At the rev-vdW-DF2//r2SCAN+rVV10 level, the reaction F(g) → F(surface) on GaN(10-10) surface carrying 2.0 adsorbed fluorine atoms per nm², with no adsorbates beforehand (surface unit cell of 0.99 nm²) (remark: not checked against measurements) shows a coverage-averaged reaction energy, 0 → this coverage of -3.86 eV.